MgAu$_2$Ga [P6$_3$/mmc], (10-10) facet, 11.4 Å thick film / r2SCAN+SOC / electronic DOS in a window of about ±0.2 eV centered on the Fermi energy 0.323 states/eV per atom
MgScZr$_2$ [P4mm] / DFT (PBEsol) / lowest ω$_{opt}$(Γ) (< 0 if imaginary) 93.87 1/cm
barium copper sulfide fluoride (BaCuSF) [P4/nmm], (100) facet, 12.1 Å thick film / hybrid DFT (HSE06) / specific surface energy 0.46 J/m2
Ba$_2$OFAt [C2/m], neutral barium-site vacancy (3-fold site), 30-atom supercell, referenced to the pure elements / DFT (r2SCAN) (remark: doubtful: it includes the strain energy of another functional's geometry) / ΔE$_f$ 8.31 eV
SrB$_2$C$_2$ [I4/mcm] / LAK (remark: doubtful: it includes the strain energy of another functional's geometry) / ΔH$_f$ -0.39 eV atom⁻¹
FeCoNi3 [R3m], (11-20) surface, 6.1 Å film / DFT (r2SCAN) / specific surface energy 2.41 J/m2
PtAgCu$_2$ [P4/mmm], (110) facet, 3.9 Å thick film / HISS / calculated band gap E$_g$ 0.00 eV
Lu$_2$Sc$_2$HfN$_4$ [Cm] / PET-OMat-S (machine-learned potential) / ΔH$_f$ -1.69 eV atom⁻¹
Zr$_4$Ru [I4/m], neutral ruthenium-site vacancy, 25-atom simulation cell, Ru-rich chemical potentials / N12 (remark: doubtful: it includes the strain energy of another functional's geometry) / ΔE$_f$ 2.18 eV
Y3PdCu2 [P4/mmm], (101) surface, 9.8 Å film / hybrid DFT (HSE06) / WF 3.44 eV
neptunium trihydride (NpH$_3$) [P-3m1], substitutional strontium impurity at the neptunium site, site fraction 1/12 / DFT (r2SCAN) (remark: doubtful: it includes the strain energy of another functional's geometry) / ΔE$_{sub}$ 0.27 eV
YTi3Pd12 [P4/mmm], neutral Ti vacancy (site 2 of 2), 32-atom cell / TM / electronic DOS in a window of about ±0.4 eV centered on the Fermi energy 0.595 states/eV per atom
CaNiSi$_3$ [I4mm], neutral silicon-site vacancy (5-fold site), 25-atom supercell, referenced to the pure elements / DFT (PBEsol) / ΔE$_f$ 1.46 eV
Cu$_2$SiO$_3$ [Cmc2$_1$], (110) facet, 14.0 Å thick film / LAK / calculated direct band gap 1.397 eV
CaAg2In2 [Fmmm] / DFT (LDA) / electronic DOS in a window of about ±0.4 eV centered on the Fermi energy 0.443 states/eV per atom
BiRhBr$_6$ [C2], 2D form, 1 monolayer / r2SCAN+D3(BJ) (remark: doubtful) / hole eff. mass (directional harmonic avg.) 5.708 mₑ